Computed values

amorphous Ga-Zn oxide (Ga:Zn = 1:5), O atom (neighbours Zn at 1.93 Å (which has 4 O), Zn at 1.95 Å (3 O), Ga at 1.96 Å (4 O), Zn at 1.97 Å (4 O); 2.86 Å from the defect) at an O vacancy (charge +2; the missing O was bonded to 4 Zn; nearest metals Zn at 2.4 Å, Zn at 2.5 Å, Zn at 2.5 Å, Zn at 2.7 Å and Zn at 3.6 Å); r2SCAN (remark: such values missed their lab check; a learned potential made the glass); ¹⁷O quadrupole coupling constant (C_Q): 2.34 MHz; quadrupole asymmetry parameter η: 0.41
In-Ga-Zn oxide (amorphous, 5:1:3 metal atomic ratio), O atom (bonded to 2 In and 1 Zn; to 3 In and 1 Zn without the defect; 2.37 Å from the defect) at an O vacancy (charge 0; the missing O was bonded to 3 In and 1 Ga; nearest metals In at 2.0 Å, In at 2.1 Å, In at 2.3 Å, Ga at 2.6 Å and In at 3.5 Å); LAK on r2SCAN geometries (remark: such values missed their lab check; a learned potential made the glass; it may ionize in a larger cell); ¹⁷O quadrupole coupling constant (C_Q): 4.36 MHz
a-In-Zn-O (cation ratio In:Zn = 2:1), O atom (bonded to 2 In and 1 Zn; 3.48 Å from the defect) at an O vacancy (charge 0; the missing O was bonded to 3 In and 1 Zn; nearest metals In at 1.7 Å, Zn at 1.8 Å, In at 2.2 Å, In at 3.0 Å and In at 3.3 Å); r2SCAN (remark: such values missed their lab check; a learned potential made the glass; it may ionize in a larger cell); ¹⁷O quadrupole coupling constant (C_Q): 3.02 MHz; quadrupole asymmetry parameter η: 0.24
amorphous InGaZnO$_4$ quenched at 3 K/ps, O atom (bonded to 2 In and 1 Zn; 3.14 Å from the defect) at an O vacancy holding one H (charge +1; as H on metal; the missing O was bonded to 3 Ga; nearest metals Ga at 1.6 Å, Ga at 2.1 Å, Ga at 2.7 Å, Ga at 2.8 Å and In at 3.3 Å); r2SCAN (remark: such values missed their lab check; a learned potential made the glass; includes a lasting rearrangement of the glass); ¹⁷O quadrupole coupling constant (C_Q): 4.56 MHz; quadrupole asymmetry parameter η: 0.73
a-Ga-Zn-O (cation ratio Ga:Zn = 5:1), O atom (bonded to 3 Ga; 3.16 Å from the defect) at an O vacancy (charge +2; the missing O was bonded to 3 Ga and 1 Zn; nearest metals Ga at 2.1 Å, Ga at 2.3 Å, Ga at 2.8 Å, Zn at 2.9 Å and Ga at 3.1 Å); LAK on r2SCAN geometries (remark: such values missed their lab check; a learned potential made the glass; includes a lasting rearrangement of the glass); ¹⁷O quadrupole coupling constant (C_Q): 4.77 MHz
amorphous In-Ga-Zn oxide (In:Ga:Zn = 10:1:1), O atom (bonded to 4 In at 2.09 to 2.29 Å), defect-free, quenched sample 2; r2SCAN with semicore states (remark: such values missed their lab check; a learned potential made the glass); ¹⁷O quadrupole coupling constant (C_Q): -2.95 MHz
a-In-Ga-O (cation ratio In:Ga = 3:1), O atom (bonded to 4 In; to 5 In without the defect; 2.78 Å from the defect) at an O vacancy (charge +2; the missing O was bonded to 3 In; nearest metals In at 2.3 Å, In at 2.4 Å, In at 2.5 Å, In at 2.8 Å and Ga at 3.7 Å); r2SCAN (remark: such values missed their lab check; a learned potential made the glass; the sign means little, as η is near 1); ¹⁷O quadrupole coupling constant (C_Q): -3.12 MHz; quadrupole asymmetry parameter η: 0.97
amorphous In-Ga-Zn oxide (In:Ga:Zn = 2:1:1), O atom (bonded to 1 In and 2 Ga at 1.85 to 2.14 Å), defect-free, quenched sample 6; r2SCAN (remark: such values missed their lab check; a learned potential made the glass); ¹⁷O quadrupole coupling constant (C_Q): 4.99 MHz; quadrupole asymmetry parameter η: 0.60
amorphous In$_2$O$_3$, O atom (bonded to 3 In; to 4 In without the defect; 1.48 Å from the defect) at an O vacancy (charge +2; the missing O was bonded to 4 In; nearest metals In at 2.2 Å, In at 2.3 Å, In at 2.3 Å, In at 2.7 Å and In at 3.6 Å); HSE06 on r2SCAN geometries (remark: such values missed their lab check; a learned potential made the glass; includes a lasting rearrangement of the glass); ¹⁷O quadrupole coupling constant (C_Q): 3.66 MHz
amorphous In-Ga-Zn oxide (In:Ga:Zn = 5:1:6), O atom (bonded to 1 In and 2 Zn; 2.55 Å from the defect) at an O vacancy holding one H (charge -1; as H on metal; the missing O was bonded to 4 In; nearest metals In at 1.7 Å, In at 2.2 Å, In at 2.3 Å, In at 2.6 Å and In at 3.7 Å); LAK on r2SCAN geometries (remark: such values missed their lab check; a learned potential made the glass; it may ionize in a larger cell; metals trap two of the electrons, and in HSE06 such forms are almost never as stable as charge +1); ¹⁷O quadrupole coupling constant (C_Q): -4.91 MHz
a-In-Zn-O (cation ratio In:Zn = 1:1), O atom (bonded to 1 In and 3 Zn; 3.02 Å from the defect) at interstitial H (charge -1; as H on metal; nearest metals Zn at 1.7 Å, Zn at 1.8 Å, In at 2.2 Å, Zn at 3.3 Å and Zn at 3.3 Å); HSE06 on r2SCAN geometries (remark: such values missed their lab check; a learned potential made the glass; usually not the lowest form at this charge; includes a lasting rearrangement of the glass); ¹⁷O quadrupole coupling constant (C_Q): -1.89 MHz
In-Ga-Zn oxide (amorphous, 4:2:3 metal atomic ratio), O atom (bonded to 3 In at 2.09 to 2.15 Å) (the lower in coupling of 2 such), defect-free, quenched sample 3; r2SCAN (remark: such values missed their lab check; a learned potential made the glass); ¹⁷O quadrupole coupling constant (C_Q): 5.40 MHz; quadrupole asymmetry parameter η: 0.54